Computed values

We ran DFT (r2SCAN) on β-V3S and found that its magnetization M is 0.00 μ_B/atom.